First-principles data

## Ca<sub>4</sub>ClF<sub>3</sub>At<sub>4</sub> (I-42m)
r²SCAN+D3(BJ) results
remark: doubtful: the cell and its end members may not have kept one structure
energy of mixing from CaFAt and CaClAt in the P4/nmm structure: 50.39 meV/atom